{"formula": "cubic ordered YSe0.25S0.75", "sg": "Pm-3m", "xc": "DFT (LDA)", "volume [Å³/atom]": 20.6}
{"formula": "MoPt2-type VPt2", "sg": "Immm", "xc": "WC", "density of states within about 0.2 eV of the Fermi energy [states/eV per atom]": 0.677, "Fermi-surface average of v_F [10⁵ m/s]": 4.697}
{"formula": "antifluorite K2S", "case": "at a pressure of 6 GPa", "xc": "PET-MAD-S 1.6 (machine-learned potential)", "mean phonon thermal conductivity κ_ph at a temperature of 300 K [W/(m·K)]": 8.426, "average lattice thermal conductivity of the isotopically pure crystal at room temperature [W/(m·K)]": 8.500}
{"formula": "alpha-MoB2", "sg": "P6/mmm", "case": "at 20 GPa", "xc": "PET-OMAD-S (machine-learned potential)", "polycrystalline shear modulus in the Voigt-Reuss-Hill approximation [GPa]": 215.9, "Young's modulus E in the Hill approximation [GPa]": 542.8, "C11 [GPa]": 700.8, "C12 [GPa]": 171.0, "C13 [GPa]": 267.1, "C33 [GPa]": 541.8, "measured": "MoB2 (phase not stated) at ambient pressure: Young's modulus = 569 GPa"}